At the r²SCAN+rVV10 level, a random alloy of Sn0.242Ti0.758Se2 in P-3m1 shows a heat of formation of -1.06 eV atom⁻¹.
At the r²SCAN+rVV10 level, a random alloy of CdSe0.25Te0.75 in P6_3mc shows a heat of formation of -0.56 eV atom⁻¹.
According to r2SCAN meta-GGA, monoclinic barium nitride (BaN2) in C2/c has a heat of formation of -0.68 eV atom⁻¹. In experiments on it, the formation enthalpy is -41 kcal/mol (298 K).
According to r²SCAN+rVV10, monoclinic NaSbAt4 in C2/m has a heat of formation of -0.55 eV atom⁻¹.
At the r2SCAN meta-GGA level, a random alloy of GdAl0.25Ga0.75O3 in Pnma shows a heat of formation of -3.09 eV atom⁻¹.
According to r2SCAN meta-GGA, a random alloy of Gd0.5Ho1.5Ti2O7 in Fd-3m has a heat of formation of -3.65 eV atom⁻¹.
According to r2SCAN meta-GGA, wurtz-stannite CdAg2SiS4 has a heat of formation of -0.58 eV atom⁻¹.
At the r²SCAN+rVV10 level, monoclinic C5H10Ag2N4S2 in P2/c shows a heat of formation of -0.07 eV atom⁻¹.
At the r²SCAN+rVV10 level, a random alloy of Ag0.5Cu0.5InSe2 in I-42d shows a heat of formation of -0.51 eV atom⁻¹.
According to r2SCAN meta-GGA, a random alloy of Cu2Cd0.75Zn0.25GeS4 in Pmn2_1 has a heat of formation of -0.53 eV atom⁻¹.
At the r2SCAN meta-GGA level, orthorhombic scandium selenide (Sc2Se3) in Fddd shows a heat of formation of -1.97 eV atom⁻¹.
At the r²SCAN+U level, a random alloy of CaV0.125Zr0.875O3 in Pnma shows a heat of formation of -3.58 eV atom⁻¹.
At the r²SCAN+rVV10 level, a random alloy of Hf0.619Pt0.381Se2 in P-3m1 shows a heat of formation of -1.07 eV atom⁻¹.
At the r2SCAN meta-GGA level, a random alloy of Zr0.5Y0.5B12 in Fm-3m shows a heat of formation of -0.25 eV atom⁻¹.
At the r²SCAN+rVV10 level, triclinic PdTeBr2 in P-1 shows a heat of formation of -0.43 eV atom⁻¹.
At the r2SCAN meta-GGA level, a random alloy of Ti5SeTe3 in I4/m shows a heat of formation of -0.87 eV atom⁻¹.
According to r²SCAN+rVV10, a random alloy of Mo0.75Cr0.25Te2 in P6_3/mmc has a heat of formation of -0.25 eV atom⁻¹.
At the r²SCAN+U level, monoclinic zinc vanadium oxide (ZnVO3) in C2/c shows a heat of formation of -2.15 eV atom⁻¹.
According to r2SCAN meta-GGA, a random alloy of Ni0.5Fe1.5B in I4/mcm has a heat of formation of -0.23 eV atom⁻¹.
According to r²SCAN+U, a random alloy of LuNi0.75Rh0.25O3 in Pnma has a heat of formation of -2.49 eV atom⁻¹.
At the r2SCAN meta-GGA level, a random alloy of AlN0.967Sb0.033 in P63mc shows a heat of formation of -1.48 eV atom⁻¹.
At the r²SCAN+rVV10 level, trigonal AsTeAt in P3m1 shows a heat of formation of -0.06 eV atom⁻¹.
At the r²SCAN+rVV10 level, orthorhombic NaCl·H2O in Pmma shows a heat of formation of -1.49 eV atom⁻¹.
At the r2SCAN meta-GGA level, a random alloy of Co2Fe0.5Hf0.5Al in Fm-3m shows a heat of formation of -0.43 eV atom⁻¹.